cubic gallium(III) nitride; WC (remark: doubtful: it includes the strain energy of another functional's geometry); energy relative to wurtzite: 5.62 meV/atom